Calculations on Zr2CN (P4/mmm) with WC (remark: doubtful: it includes the strain energy of another functional's geometry) yield a mixing energy relative to ZrN and ZrC in the Fm3̄m structure of -44.48 meV per atom.